Computed values

Compound & System & Theory & Remark & Result \\
\hline
methylated amorphous SiO2 (a model of SiOCH), with 2.8 Si-CH3 and 1.4 OH per nm², carrying the product of Ru(chd)(CO)3 → Ru(chd)(CO)2* + CO & H2 adsorbed, lateral cell area: 1.45 nm² & transition-state theory on ωB97M-V//r2SCAN+rVV10 & not checked against measurements; one patch of a glass that a learned potential made; the slab may have a lower form & E$_a$(molecular desorption, 250 °C) in the Arrhenius rate law 0.01 eV; base-10 logarithm of the rate constant for desorption of the intact molecule in s⁻¹ at 150 °C 12.1; base-10 logarithm of the rate constant for desorption of the intact molecule in s⁻¹ at 250 °C 12.2; base-10 logarithm of the rate constant for desorption of the intact molecule in s⁻¹ at 350 °C 12.1; base-10 logarithm of the rate constant for desorption of the intact molecule in s⁻¹ at 450 °C 12.1 \\
bare Mo(110) & bis(acetylacetonato)dioxomolybdenum adsorbed, 1.54 nm² cell & transition-state theory on optB88-vdW//r2SCAN+rVV10 & not checked against measurements; the adsorbed molecule has a nearly broken bond & E$_a$(molecular desorption, 250 °C) in the Arrhenius rate law 5.70 eV; base-10 logarithm of the rate constant for desorption of the intact molecule in s⁻¹ at 150 °C -45.5; base-10 logarithm of the rate constant for desorption of the intact molecule in s⁻¹ at 250 °C -32.5; base-10 logarithm of the rate constant for desorption of the intact molecule in s⁻¹ at 350 °C -23.7; base-10 logarithm of the rate constant for desorption of the intact molecule in s⁻¹ at 450 °C -17.3 \\
W(110) (clean surface) & (diethylamino)trimethylsilane adsorbed, lateral cell area: 1.13 nm² & transition-state theory on optB88-vdW//r2SCAN+rVV10 & not checked against measurements & E$_a$(molecular desorption, 250 °C) in the Arrhenius rate law 0.93 eV; base-10 logarithm of the rate constant for desorption of the intact molecule in s⁻¹ at 150 °C 7.9; base-10 logarithm of the rate constant for desorption of the intact molecule in s⁻¹ at 250 °C 10.0; base-10 logarithm of the rate constant for desorption of the intact molecule in s⁻¹ at 350 °C 11.5; base-10 logarithm of the rate constant for desorption of the intact molecule in s⁻¹ at 450 °C 12.5 \\
non-crystalline Ta$_2$O$_5$ with 4.7 surface OH groups per square nanometer & tetrakis(ethylmethylamido)hafnium adsorbed, lateral cell area: 1.27 nm² & transition-state theory on ωB97M-V//r2SCAN+rVV10 & not checked against measurements; crowded by its periodic images; one patch of a glass that a learned potential made; the slab has a lower form & E$_a$(molecular desorption, 250 °C) in the Arrhenius rate law 2.07 eV; base-10 logarithm of the rate constant for desorption of the intact molecule in s⁻¹ at 150 °C -2.4; base-10 logarithm of the rate constant for desorption of the intact molecule in s⁻¹ at 250 °C 2.3; base-10 logarithm of the rate constant for desorption of the intact molecule in s⁻¹ at 350 °C 5.5; base-10 logarithm of the rate constant for desorption of the intact molecule in s⁻¹ at 450 °C 7.8 \\
bare TiN(100) & (benzene)(1,3-cyclohexadiene)ruthenium adsorbed, 1.16 nm² cell & transition-state theory on optB88-vdW//r2SCAN+rVV10 & not checked against measurements; the adsorbed molecule has a nearly broken bond & E$_a$(molecular desorption, 250 °C) in the Arrhenius rate law 1.10 eV; base-10 logarithm of the rate constant for desorption of the intact molecule in s⁻¹ at 150 °C 5.4; base-10 logarithm of the rate constant for desorption of the intact molecule in s⁻¹ at 250 °C 8.0; base-10 logarithm of the rate constant for desorption of the intact molecule in s⁻¹ at 350 °C 9.6; base-10 logarithm of the rate constant for desorption of the intact molecule in s⁻¹ at 450 °C 10.8 \\
hydroxylated ZrO$_2$($\bar{1}$11) in the monoclinic phase, with 4.5 bridging OH/nm² & MoO2Cl2 adsorbed on a full inhibitor layer of aniline (bound by aniline + OH* → C6H6N* + H2O; 2.3 per nm²), lateral cell area: 1.33 nm² & transition-state theory on optB88-vdW//r2SCAN+rVV10 & not checked against measurements; with estimated vibrations & E$_a$(molecular desorption, 400 °C) in the Arrhenius rate law 1.93 eV; base-10 logarithm of the rate constant for desorption of the intact molecule in s⁻¹ at 250 °C 0.1; base-10 logarithm of the rate constant for desorption of the intact molecule in s⁻¹ at 400 °C 4.2; base-10 logarithm of the rate constant for desorption of the intact molecule in s⁻¹ at 550 °C 6.8 \\
non-crystalline HfO$_2$ with 6.7 surface OH groups per square nanometer & H2O adsorbed on a full inhibitor layer of bis(dimethylamino)dimethylsilane (bound by SiMe2(NMe2)2 + H* → SiC4H12N* + C2H7N; 1.7 per nm²), lateral cell area: 1.19 nm² & transition-state theory on ωB97M-V//r2SCAN+rVV10 & r2SCAN+rVV10 missed its lab check on layers' densities and losses; one patch of a glass that a learned potential made & E$_a$(molecular desorption, 250 °C) in the Arrhenius rate law 0.48 eV; base-10 logarithm of the rate constant for desorption of the intact molecule in s⁻¹ at 150 °C 10.0; base-10 logarithm of the rate constant for desorption of the intact molecule in s⁻¹ at 250 °C 11.1; base-10 logarithm of the rate constant for desorption of the intact molecule in s⁻¹ at 350 °C 11.8; base-10 logarithm of the rate constant for desorption of the intact molecule in s⁻¹ at 450 °C 12.3 \\
AlN(0001) with every outermost Al atom capped, 75% by NH$_2$ and 25% by NH$_3$ & (dimethylamino)trimethylsilane adsorbed, lateral cell area: 1.00 nm² & transition-state theory on ωB97M-V//r2SCAN+rVV10 & not checked against measurements; the polar slab has an unscreened field & E$_a$(molecular desorption, 250 °C) in the Arrhenius rate law 0.56 eV; base-10 logarithm of the rate constant for desorption of the intact molecule in s⁻¹ at 150 °C 10.6; base-10 logarithm of the rate constant for desorption of the intact molecule in s⁻¹ at 250 °C 11.9; base-10 logarithm of the rate constant for desorption of the intact molecule in s⁻¹ at 350 °C 12.8 \\
OH-covered Cu$_2$O(100) (5.6 bridging OH per nm²), a model for native Cu oxide & TiCl4 adsorbed, lateral cell area: 1.43 nm² & transition-state theory on r2SCAN+rVV10 & not checked against measurements; includes a rearrangement of the surface & E$_a$(molecular desorption, 250 °C) in the Arrhenius rate law 1.23 eV; log10 of the pre-exponential factor for molecular desorption in s⁻¹ at 250 °C 16.6; base-10 logarithm of the rate constant for desorption of the intact molecule in s⁻¹ at 150 °C 1.8; base-10 logarithm of the rate constant for desorption of the intact molecule in s⁻¹ at 250 °C 4.7; base-10 logarithm of the rate constant for desorption of the intact molecule in s⁻¹ at 350 °C 6.6; base-10 logarithm of the rate constant for desorption of the intact molecule in s⁻¹ at 450 °C 7.9 \\
non-crystalline TiO$_2$ with 4.1 surface OH groups per square nanometer & acetylacetone (enol) adsorbed, lateral cell area: 1.46 nm² & transition-state theory on rev-vdW-DF2//r2SCAN+rVV10 & not checked against measurements; one patch of a glass that a learned potential made & E$_a$(molecular desorption, 250 °C) in the Arrhenius rate law 0.87 eV; base-10 logarithm of the rate constant for desorption of the intact molecule in s⁻¹ at 150 °C 8.1; base-10 logarithm of the rate constant for desorption of the intact molecule in s⁻¹ at 250 °C 10.1; base-10 logarithm of the rate constant for desorption of the intact molecule in s⁻¹ at 350 °C 11.4; base-10 logarithm of the rate constant for desorption of the intact molecule in s⁻¹ at 450 °C 12.3 \\
non-crystalline Al$_2$O$_3$ with 7.2 surface OH groups per square nanometer & (dimethylamino)trimethylsilane adsorbed, lateral cell area: 1.11 nm² & transition-state theory on optB88-vdW//r2SCAN+rVV10 & not checked against measurements; one patch of a glass that a learned potential made; the slab has a lower form & E$_a$(molecular desorption, 250 °C) in the Arrhenius rate law 1.12 eV; base-10 logarithm of the rate constant for desorption of the intact molecule in s⁻¹ at 150 °C 6.8; base-10 logarithm of the rate constant for desorption of the intact molecule in s⁻¹ at 250 °C 9.4; base-10 logarithm of the rate constant for desorption of the intact molecule in s⁻¹ at 350 °C 11.1; base-10 logarithm of the rate constant for desorption of the intact molecule in s⁻¹ at 450 °C 12.3 \\
a-Si$_3$N$_4$ surface bearing 4.3 NH$_2$ groups and 4.3 NH groups per nm² & HfCl4 adsorbed on a full inhibitor layer of benzotriazole (bound by benzotriazole + NH2* → C6H4N3* + NH3; 3.4 per nm²), lateral cell area: 1.16 nm² & transition-state theory on HSE06-D3(BJ)//r2SCAN+rVV10 & not checked against measurements; one patch of a glass that a learned potential made; the slab has a lower form; with estimated vibrations & E$_a$(molecular desorption, 250 °C) in the Arrhenius rate law 0.65 eV; base-10 logarithm of the rate constant for desorption of the intact molecule in s⁻¹ at 150 °C 8.7; base-10 logarithm of the rate constant for desorption of the intact molecule in s⁻¹ at 250 °C 10.2; base-10 logarithm of the rate constant for desorption of the intact molecule in s⁻¹ at 350 °C 11.2 \\
bare Ru(0001) & butyl(dimethylamino)dimethylsilane adsorbed, 1.01 nm² cell & transition-state theory on rev-vdW-DF2//r2SCAN+rVV10 & this method missed its lab check on desorption; crowded by its periodic images & E$_a$(molecular desorption, 250 °C) in the Arrhenius rate law 1.40 eV; base-10 logarithm of the rate constant for desorption of the intact molecule in s⁻¹ at 150 °C 3.5; base-10 logarithm of the rate constant for desorption of the intact molecule in s⁻¹ at 250 °C 6.7; base-10 logarithm of the rate constant for desorption of the intact molecule in s⁻¹ at 350 °C 8.9; base-10 logarithm of the rate constant for desorption of the intact molecule in s⁻¹ at 450 °C 10.4 \\
bare Ir(111) & MoCl5 adsorbed, 1.02 nm² cell & transition-state theory on rev-vdW-DF2//r2SCAN+rVV10 & this method missed its lab check on desorption & E$_a$(molecular desorption, 250 °C) in the Arrhenius rate law 3.37 eV; base-10 logarithm of the rate constant for desorption of the intact molecule in s⁻¹ at 150 °C -21.1; base-10 logarithm of the rate constant for desorption of the intact molecule in s⁻¹ at 250 °C -13.4; base-10 logarithm of the rate constant for desorption of the intact molecule in s⁻¹ at 350 °C -8.2; base-10 logarithm of the rate constant for desorption of the intact molecule in s⁻¹ at 450 °C -4.5 \\
Cu(111) (clean surface) & isopropoxodimethylaluminium adsorbed on a full inhibitor layer of acetic acid (bound by AcOH → C2H3O2* + ½ H2; 6.7 per nm²), less one molecule per cell,, lateral cell area: 1.48 nm² & transition-state theory on r2SCAN+rVV10 & not checked against measurements; with estimated vibrations & E$_a$(molecular desorption, 250 °C) in the Arrhenius rate law 1.36 eV; log10 of the pre-exponential factor for molecular desorption in s⁻¹ at 250 °C 18.8; base-10 logarithm of the rate constant for desorption of the intact molecule in s⁻¹ at 150 °C 2.6; base-10 logarithm of the rate constant for desorption of the intact molecule in s⁻¹ at 250 °C 5.7; base-10 logarithm of the rate constant for desorption of the intact molecule in s⁻¹ at 350 °C 7.8 \\
disordered RuO$_2$ layer on Ru(0001), with 3.8 OH per nm² (a model of ruthenium's native oxide) & MoCl5 adsorbed on a full inhibitor layer of bis(dimethylamino)dimethylsilane (bound by SiMe2(NMe2)2 + H* → SiC4H12N* + C2H7N; 1.9 per nm²), lateral cell area: 1.57 nm² & transition-state theory on rev-vdW-DF2//r2SCAN+rVV10 & not checked against measurements; its electronic state is in doubt; one patch of a glass that a learned potential made; the adsorbed precursor is ionized, so this holds only at about one per cell; with estimated vibrations & E$_a$(molecular desorption, 400 °C) in the Arrhenius rate law 0.66 eV; base-10 logarithm of the rate constant for desorption of the intact molecule in s⁻¹ at 250 °C 10.5; base-10 logarithm of the rate constant for desorption of the intact molecule in s⁻¹ at 400 °C 11.9; base-10 logarithm of the rate constant for desorption of the intact molecule in s⁻¹ at 550 °C 12.8 \\
amorphous WO3 with 4.1 OH per nm² (a model of tungsten's native oxide) & tricarbonyl(trimethylenemethane)ruthenium adsorbed on a full inhibitor layer of acetic acid (bound by AcOH + OH* → C2H3O2* + H2O; 3.4 per nm²), less one molecule per cell,, 1.46 nm² cell & transition-state theory on HSE06-D3(BJ)//r2SCAN+rVV10 & not checked against measurements; one patch of a glass that a learned potential made; with estimated vibrations & E$_a$(molecular desorption, 250 °C) in the Arrhenius rate law 0.79 eV; base-10 logarithm of the rate constant for desorption of the intact molecule in s⁻¹ at 150 °C 8.2; base-10 logarithm of the rate constant for desorption of the intact molecule in s⁻¹ at 250 °C 10.0; base-10 logarithm of the rate constant for desorption of the intact molecule in s⁻¹ at 350 °C 11.2 \\